Compound, Space group, Case, Functional, N(E) within ~0.2 eV of EF [states/eV per atom], Average Fermi velocity [10⁵ m/s], Spin polarization P close to the Fermi level [%], Largest atomic spin magnetic moment [μ_B]
MnRh2Sb, Fm-3m, at the lattice parameters of MnCo2Sb, DFT (r2SCAN), 0.745, 3.767, -47.15, 3.921